Simulation summary

r2SCAN run on Ga segregated at the Σ5 (310)[001] symmetric tilt grain boundary in fcc Al, Al substitutional site, 1.3 Å off the boundary plane, 1 solute/1.01 nm² (remark: this method missed its lab check) finished: segregation energy from a substitutional site in bulk Al (negative if bound) = -0.26 eV